CoZr2Si2 (Immm, orthorhombic) | MACE-MPA-0 (machine-learned potential) (remark: without LO-TO splitting) | ω_max(Γ) 330 cm⁻¹
Zn6MgO7 (Imm2, orthorhombic) | DFT (PBEsol) | heat of formation -1.63 eV atom⁻¹